Calculated properties

hybrid DFT (HSE06) run on FrVTe2 (C2/c) (remark: doubtful) finished: theoretical widest gap near the Fermi level = 0.636 eV, theoretical gap between filled and empty levels = 0.636 eV